Calculated properties

hydroxylated α-cristobalite SiO$_{2}$(101) (single silanols, 4.9 OH/nm²), O atom (in C2H8HfInO3; bonded to H and Hf; accepting an H bond from O) of the adsorbed product of the step Hf-O-H* + InMe3 → Hf-O-InMe2* + CH4 (earlier: HfCl4 binds at O-H and loses Cl as HCl, then H2O replaces the grafted group's Cl with OH, releasing HCl (three times)), coverage 0.61 per nm² by PBEsol ΔSCF on r²SCAN+rVV10 geometries (remark: its lab check passed, but had no case like this; the product may have lower forms) → O 1s XPS binding energy referred to the vacuum level of the surface before adsorption and calibrated to a single measured peak 537.70 eV, oxygen 1s core-electron binding energy shift (ΔCEBE) from the same level in the substrate -0.24 eV
bare a-Al$_{2}$O$_{3}$, surface O atom (bonded to 2 Al, and to Al of the adsorbate; level with the adsorbate-free surface's top heavy atom) beside intact adsorbed AlMe2Cl, coverage 0.90 per nm² by HSE06 ΔSCF on r²SCAN+rVV10 geometries (remark: its lab check passed, but had no case like this; one small patch, and a learned potential made the glass; at best metastable, as a reacted form is lower) → O 1s XPS binding energy referred to the vacuum level of the surface before adsorption and calibrated to a single measured peak 536.86 eV, oxygen 1s core-electron binding energy shift (ΔCEBE) from the same level in the substrate 0.03 eV